r2SCAN+rVV10 gives Ba$_2$CaAg$_3$Bi$_4$ (No. 115) a reflectance at 450 nm of 48 %, a reflectance at 550 nm of 43 %, a reflectance at 633 nm of 40 % and a reflectance at 650 nm of 39 %.

r2SCAN predicts that BaSrAl$_2$Si$_2$ (No. 164) has a reflectance at 450 nm of 40 %, a reflectance at 550 nm of 37 %, a reflectance at 633 nm of 33 % and a reflectance at 650 nm of 31 %.

r2SCAN+rVV10 gives La4IrNSe2 (P2/m) a reflectance at 450 nm of 37 %, a reflectance at 550 nm of 29 %, a reflectance at 633 nm of 25 % and a reflectance at 650 nm of 25 %.

r2SCAN predicts that CaAg$_2$Al$_2$ (No. 139) has a reflectance at 450 nm of 55 %, a reflectance at 550 nm of 69 %, a reflectance at 633 nm of 67 % and a reflectance at 650 nm of 65 %.

r2SCAN gives TaIr2Cu (I4/mmm) a reflectance at 450 nm of 53 %, a reflectance at 550 nm of 45 %, a reflectance at 633 nm of 56 % and a reflectance at 650 nm of 58 %.

r2SCAN gives ZrCd$_3$ (No. 221) a reflectance at 450 nm of 37 %, a reflectance at 550 nm of 41 %, a reflectance at 633 nm of 42 % and a reflectance at 650 nm of 42 %.

r2SCAN gives Cr3AlC2 (P63/mmc) a reflectance at 450 nm of 44 %, a reflectance at 550 nm of 45 %, a reflectance at 633 nm of 47 % and a reflectance at 650 nm of 48 %.

r2SCAN predicts that YMg16Al12 (I-43m) has a reflectance at 450 nm of 81 %, a reflectance at 550 nm of 81 %, a reflectance at 633 nm of 82 % and a reflectance at 650 nm of 81 %.

r2SCAN predicts that Mg4In4Sn (I4/mmm) has a reflectance at 450 nm of 87 %, a reflectance at 550 nm of 86 %, a reflectance at 633 nm of 84 % and a reflectance at 650 nm of 84 %.

r2SCAN gives VCrIrPt (No. 47) a reflectance at 450 nm of 65 %, a reflectance at 550 nm of 60 %, a reflectance at 633 nm of 60 % and a reflectance at 650 nm of 60 %.

r2SCAN+rVV10 gives Sr$_6$Bi$_2$ON (No. 225) a reflectance at 450 nm of 32 %, a reflectance at 550 nm of 24 %, a reflectance at 633 nm of 16 % and a reflectance at 650 nm of 14 %.

r2SCAN gives Ni$_5$Ga$_6$ (No. 71) a reflectance at 450 nm of 40 %, a reflectance at 550 nm of 50 %, a reflectance at 633 nm of 48 % and a reflectance at 650 nm of 48 %.

r2SCAN gives FeAuSn$_2$ (No. 164) a reflectance at 450 nm of 63 %, a reflectance at 550 nm of 63 %, a reflectance at 633 nm of 64 % and a reflectance at 650 nm of 64 %.

r2SCAN predicts that Hf$_5$Rh$_3$ (No. 123) has a reflectance at 450 nm of 46 %, a reflectance at 550 nm of 55 %, a reflectance at 633 nm of 53 % and a reflectance at 650 nm of 54 %.

r2SCAN gives MgRhPdGe (No. 216) a reflectance at 450 nm of 35 %, a reflectance at 550 nm of 36 %, a reflectance at 633 nm of 41 % and a reflectance at 650 nm of 42 %.

r2SCAN predicts that MgRh4Zn2Sn (P4/mmm) has a reflectance at 450 nm of 52 %, a reflectance at 550 nm of 53 %, a reflectance at 633 nm of 51 % and a reflectance at 650 nm of 52 %.

r2SCAN gives Ni3Ti-type HfPt$_3$ a reflectance at 450 nm of 54 %, a reflectance at 550 nm of 53 %, a reflectance at 633 nm of 56 % and a reflectance at 650 nm of 55 %.

r2SCAN predicts that SrZn$_5$Ga$_7$ (No. 44) has a reflectance at 450 nm of 81 %, a reflectance at 550 nm of 79 %, a reflectance at 633 nm of 81 % and a reflectance at 650 nm of 81 %.

r2SCAN predicts that CdP$_3$ (No. 59) has a reflectance at 450 nm of 34 %, a reflectance at 550 nm of 27 %, a reflectance at 633 nm of 38 % and a reflectance at 650 nm of 41 %.

r2SCAN gives Zr$_4$Cu$_2$In$_5$ (No. 10) a reflectance at 450 nm of 50 %, a reflectance at 550 nm of 54 %, a reflectance at 633 nm of 55 % and a reflectance at 650 nm of 56 %.

r2SCAN+U predicts that NaTi$_2$O$_4$ (No. 62) has a reflectance at 450 nm of 15 %, a reflectance at 550 nm of 12 %, a reflectance at 633 nm of 11 % and a reflectance at 650 nm of 11 %.

r2SCAN gives Ni$_4$CuGe (No. 12) a reflectance at 450 nm of 52 %, a reflectance at 550 nm of 56 %, a reflectance at 633 nm of 61 % and a reflectance at 650 nm of 62 %.

r2SCAN gives CaGa$_4$ (No. 139) a reflectance at 450 nm of 63 %, a reflectance at 550 nm of 61 %, a reflectance at 633 nm of 58 % and a reflectance at 650 nm of 58 %.

r2SCAN gives Y2Ru2Al (Immm) a reflectance at 450 nm of 52 %, a reflectance at 550 nm of 50 %, a reflectance at 633 nm of 51 % and a reflectance at 650 nm of 51 %.